Simulation summary

r²SCAN ΔSCF on r²SCAN+rVV10 geometries run on pristine Pd(111), F atom (bonded to 2 Pd of the surface) of reacted ClF3 (split into Cl (on Pd) and 3 × F (on Pd)), adsorbate coverage of 0.95 per nm² (remark: its lab check passed, but had no case like this; other products may be lower) finished: core-level F 1s binding energy (from the Fermi level, calibrated to one measured line) = 681.87 eV
r²SCAN ΔSCF on r²SCAN+rVV10 geometries run on hydroxylated monoclinic HfO2(001) surface (7.6 bridging OH/nm²), F atom (bonded to Hf of the surface) of reacted HF (split into F (on Hf) and H (on O)), adsorbate coverage of 0.95 per nm² (remark: its lab check passed, but had no case like this; other products may be lower) finished: core-level F 1s binding energy (from the vacuum level of the adsorbate-free surface, calibrated to one measured line) = 689.00 eV
PBEsol ΔSCF on r²SCAN+rVV10 geometries run on AlN(0001) with 75% F coverage relative to the top-layer Al sites, surface F atom (bonded to Al, and to Ga of the adsorbate; 0.1 Å below the adsorbate-free surface's top heavy atom) beside intact adsorbed GaMe3, adsorbate coverage of 1.00 per nm² (remark: its lab check passed, but had no case like this; the slab has an unscreened polarization field; the slab's own field lowers the top's lines by roughly 0.55 eV against the substrate's; at best metastable, as a reacted form is lower; a bond of the surface opens) finished: core-level F 1s binding energy (from the vacuum level of the adsorbate-free surface, calibrated to one measured line) = 692.10 eV
r²SCAN ΔSCF on r²SCAN+rVV10 geometries run on dimerized (100) face of Si0.5Ge0.5, each dimer carrying OH on its silicon atom and H on its germanium atom, with the OH groups zigzagging from side to side along the row, F atom (bonded to Si of the surface) of reacted NF3 (split into F2N (on Ge) and F (on Si)), adsorbate coverage of 0.82 per nm² (remark: one random arrangement of the alloy; other products may be lower) finished: core-level F 1s binding energy (from the vacuum level of the adsorbate-free surface, calibrated to one measured line) = 690.10 eV
RPBE ΔSCF on r²SCAN+rVV10 geometries run on pristine Co(0001), F atom (bonded to 3 Co of the surface; one of 2 alike) of the adsorbed product of the step WF5* → WF4* + F* (earlier: WF6 dissociates at its bond to F), adsorbate coverage of 1.19 per nm² (remark: its lab check passed, but had no case like this; the product may have lower forms) finished: core-level F 1s binding energy (from the Fermi level, calibrated to one measured line) = 683.69 eV
r²SCAN ΔSCF on r²SCAN+rVV10 geometries run on pristine Al(111), F atom (bonded to Al of the surface; one of 2 alike) of reacted hexafluorobutadiene (split into 2 × F (on Al) and C4F4 (on Al)), adsorbate coverage of 0.91 per nm² (remark: its lab check passed, but had no case like this; other products may be lower) finished: core-level F 1s binding energy (from the Fermi level, calibrated to one measured line) = 683.62 eV
r²SCAN ΔSCF on r²SCAN+rVV10 geometries run on pristine MgO(100), F atom (bonded to C; F-C 1.31 Å; one of 2 alike) of intact adsorbed hexafluorobutadiene, adsorbate coverage of 0.71 per nm² (remark: its lab check passed, but had no case like this; at best metastable, as a reacted form is lower) finished: core-level F 1s binding energy (from the vacuum level of the adsorbate-free surface, calibrated to one measured line) = 692.78 eV
r²SCAN ΔSCF on r²SCAN+rVV10 geometries run on bare W(110), F atom (in F4W; bonded to W, and to W of the surface; F-W 1.99 Å, F-surface W 2.12 Å) of the adsorbed product of the step WF5* → WF4* + F* (earlier: WF6 dissociates at its bond to F), coverage 0.88 per nm² (remark: its lab check passed, but had no case like this; the product may have lower forms) finished: core-level F 1s binding energy (from the Fermi level, calibrated to one measured line) = 685.18 eV